Computed values

r2SCAN+rVV10 run on I-42d ZnSnAs2(110) on R-3m TlSbTe2(10-11) finished: work of separation = 0.492 J/m², shortest distance across = 2.62 Å, interface dipole = 0.420 eV